Calculated properties

Task: estimate the DFT (r2SCAN) result for La3ONS2 [C2/m].
Answer: bulk modulus K 69 GPa

Task: estimate the r2SCAN+rVV10 result for Cu2CdGeTeSe3 [Cm, #8].
Answer: bulk modulus K 64 GPa

Q: What does DFT (r2SCAN) give for NbPt5Zn4 [P4/mmm, #123]?
A: The bulk modulus K is 205 GPa.

Q: What does DFT (r2SCAN) give for La2PtAuZn4 [Amm2, #38]?
A: The bulk modulus K is 84 GPa.

Task: estimate the DFT (r2SCAN) result for Y3Ag2In4 [C2/m, #12].
Answer: bulk modulus K 69 GPa

Q: What does r2SCAN+rVV10 give for SrRhSb2 [Cmcm, #63]?
A: The bulk modulus K is 72 GPa.

Task: estimate the DFT (r2SCAN) result for Mg2HfFeRh4 [P4/mmm, #123].
Answer: bulk modulus K 171 GPa

Task: estimate the DFT (r2SCAN) result for Hf2CoZn [P4/mmm].
Answer: bulk modulus K 135 GPa